Compound & Space group & Theory & Bulk modulus [GPa] & lab value \\
\hline
CsIr2SbAs & P4/nmm & r²SCAN & 52 & - \\
YPt & Pm-3m & PBE & 112 & - \\
BEL & C2/c & r²SCAN & 153 & - \\
Zr2BeB3 & P-6m2 & r²SCAN & 209 & - \\
YOs2B2 & Fddd & r²SCAN & 211 & - \\
TbRhZn & Pnma & PBE & 101 & - \\
zinc-blende mercury(II) telluride & - & r2SCAN+rVV10 & 43 & bulk modulus 47.59 GPa \\
Sm2ZrN3 & P-3m1 & PBE & 179 & - \\
EuTcB4 & Cmmm & r²SCAN & 200 & - \\
EuRuIrAs2 & P4/nmm & r²SCAN & 92 & - \\
KCuNpS3 & Cmcm & r²SCAN & 36 & - \\
arsenopyrite-type rhodium diphosphide & - & r2SCAN+rVV10 & 186 & - \\
Mg5TeO6(TeO3)2 & R3 & r2SCAN+rVV10 & 57 & - \\
OsPt4InSi & P4/mmm & r²SCAN & 235 & - \\
ThZnSnO & P4/nmm & r²SCAN & 98 & - \\
PbZrS3 & Pnma & r²SCAN & 32 & - \\
half-Heusler HfIrSb & F-43m & r²SCAN & 169 & - \\
B2 ruthenium monoaluminide & Pm-3m & r²SCAN & 223 & bulk modulus 208 GPa \\
EuNi2 & P63/mmc & r²SCAN & 95 & - \\
Cr3MnB2 & Fdd2 & r²SCAN & 231 & - \\
BaNbO2(OH)3 & P1 & r2SCAN+rVV10 & 63 & - \\
Na2Tl10O5Cl2 & P2/m & r2SCAN+rVV10 & 26 & - \\
RbPO3 & P21/c & r2SCAN+rVV10 & 33 & - \\
Ca2EuVO6 & R-3 & r²SCAN & 140 & - \\